Simulation summary

* (010) CaMnF6 surface [C2/m, No. 12], 8.6 Å slab: r2SCAN+rVV10 EA 6.11 eV
* Ti3AgAl4 [P2/m, No. 10], W at the Ti position (next to 8 Al and 4 Ti), 8.33% W doping: MS-B86bl electronic density of states near the Fermi level (within about 0.4 eV) 0.643 states/eV per atom
* Ta5RhPt4 [P4/mmm, No. 123]: MACE-MPA-0 (machine-learned potential) polycrystalline shear modulus in the Voigt-Reuss-Hill approximation 101.6 GPa, modulus of elasticity (Hill average) 269.6 GPa, C11 400.1 GPa, C12 175.0 GPa, C13 183.9 GPa, C33 464.6 GPa
* (110) V5Mo surface [C2/m, No. 12], 11.0 Å slab: MACE-MPA-0 (machine-learned potential) surface energy per unit area 2.83 J/m^2
* TaW6Mo [Cmmm], Pb substituting for Mo, 1 in 4: rev-vdW-DF2 electronic density of states near the Fermi level (within about 0.4 eV) 0.471 states/eV per atom
* (001) LaPdIn2 surface [Cmcm, No. 63], 18.7 Å slab: DFT-PBEsol surface energy per unit area 1.14 J/m^2
* VNi2Ga [Fm-3m]: DFT-HSE06 calculated band gap 0.00 eV
* (11-20) In2Al2PAs3 surface [P3m1, No. 156], 8.2 Å slab: DFT-HSE06 mean distance to the closest neighbouring atom 2.460 Å, film thickness (nucleus to nucleus) 7.070 Å, minimum distance between any two atoms 2.287 Å
* Co2NiPd [Pmm2, No. 25]: DFT (LDA) (remark: doubtful: it includes the strain energy of another functional's geometry) excess enthalpy over a mechanical mixture of P-6m2 CoNi and P-6m2 CoPd 19.16 meV per atom
* Ca2SnO4 [Pbam, No. 55], Sc at the Ca position, 1 out of 8: DFT-HSE06 calculated width of the largest electronic gap close to EF 4.043 eV, calculated HOMO-LUMO gap 0.000 eV [measured: undoped Ca2SnO4 (Pbam): band gap 5.05 eV]
* Ti7Nb3, (100)-oriented film, roughly 13 angstroms thick, using the ordered phase's crystallographic axes, outermost titanium atoms replaced by zirconium: DFT-PBEsol calculated band gap 0.00 eV
* (010) Rh4NiZn surface [C2/m, No. 12], 3.9 Å slab: DFT-PBEsol (remark: doubtful) electronic density of states near the Fermi level (within about 0.2 eV) 1.938 states/eV per atom